Simulation summary

alpha-Al2O3 (R-3c), Hf on Al's site next to Hf on Al's site, charge 0, spin 1, about Ci symmetry, nucleus: O with 2 Al at 1.77 to 1.86 Å and 2 Hf at 2.07 to 2.11 Å, 2.07 Å from the atom with the most spin, mean of 2 alike by DD-PBE0 on HSE06 geometries (remark: the ground state is unsure) -> a_iso(¹⁷O) 2.31 MHz, ¹⁷O anisotropic hfi parameter (A∥ − a)/2 2.29 MHz, Voronoi atomic spin population ρ 0.111 electrons
amorphous SiO2 with a surface OH density of 4.1 nm⁻², reaction O-H* + O-BF2* → (O)2BF* + HF (later ligand exchange; following O-H* + BF3 → O-BF2* + HF; the grafted B is bonded to one O and one OH of the surface), 1.45 nm² cell by RPBE//r2SCAN+rVV10 (remark: not checked against measurements; one patch of a glass that a learned potential made) -> E(separated products) − E(initial state) 0.24 eV, reaction energy, separated-product limit, at the best site found 0.02 eV, surface reaction energy before desorption of the gaseous product 0.55 eV, E_des of the gas-phase product -0.31 eV
amorphous Ga-Zn-O with Ga:Zn = 1:5, Zn atom (bonded to 4 O; to 3 O without the defect; 2.67 Å from the defect) at interstitial H (charge -1; as a hydroxyl; nearest metals Zn at 2.4 Å, Ga at 2.4 Å, Zn at 2.5 Å, Zn at 2.7 Å and Zn at 2.7 Å) by HSE06 on r2SCAN geometries (remark: such values missed their lab check; a learned potential made the glass; metals trap two of the electrons, and in HSE06 such forms are almost never as stable as charge +1; includes a lasting rearrangement of the glass) -> ⁶⁷Zn NMR quadrupolar coupling parameter C_Q 19.9 MHz
reaction RhO(MeCp)* → Rh(MeCp)* + O* on Rh(100) by RPBE//rev-vdW-DF2 (remark: a bond is so stretched that an adsorbate may be little more than its pieces) -> activation energy from the adsorbed reactant 0.44 eV
step CoH* + H* ⟶ H2* + Co* on the mixed Co/Si-terminated CoSi2(110) slab by harmonic transition-state theory on RPBE//rev-vdW-DF2 (remark: only an estimate, as no saddle converged) -> log10 of the forward rate constant in s⁻¹ at 200 °C, per site at unit coverages 9.7, log10 of the forward rate constant in s⁻¹ at 300 °C, per site at unit coverages 10.3, log10 of the forward rate constant in s⁻¹ at 400 °C, per site at unit coverages 10.8, log10 of the backward rate constant in site⁻¹ s⁻¹ at 300 °C and unit coverages 9.8
bond scission in CoH(PF3)4* to give CoH(PF3)3* and PF3* on the CoSi(100) slab terminated by Co and Si and precovered with silicon at 15.4 atoms/nm², 1.56 nm² cell by r2SCAN+rVV10//rev-vdW-DF2 (remark: the same calculation in rev-vdW-DF2 missed its lab check on clean surfaces' barriers; the layer is metastable; a lower path, on which other bonds change too, may exist; the slab's lower magnetic state isn't used; it binds differently on the clean surface; the clean surface's cell may differ in width; the clean surface's value is doubtful) -> difference in gas-referenced transition-state energy between the covered and clean surfaces (covered − clean) 1.47 eV
Cd-substituted wurtzite ZnO (8.33% cation-site substitution), (0001) film at 0% biaxial strain, one quasi-random Zn44Cd4O48 cell, single domain by DFT-r2SCAN (remark: not checked against measurements) -> piezoelectric coefficient e33 1.30 C m⁻², piezoelectric coefficient e31 -0.64 C m⁻², piezoelectric coefficient e15 -0.50 C m⁻², thin-film piezoelectric stress constant e31,f (clamped) -1.34 C m⁻²
amorphous In-Zn-O with In:Zn = 2:1, O atom (bonded to 3 In and 1 Zn; 3.52 Å from the defect) at an O vacancy (charge 0; the missing O was bonded to 3 In; nearest metals In at 1.6 Å, In at 2.0 Å, In at 2.1 Å, Zn at 3.6 Å and Zn at 3.6 Å) by LAK on r2SCAN geometries (remark: such values missed their lab check; a learned potential made the glass) -> ¹⁷O quadrupole coupling C_Q (eQV_zz/h) 3.00 MHz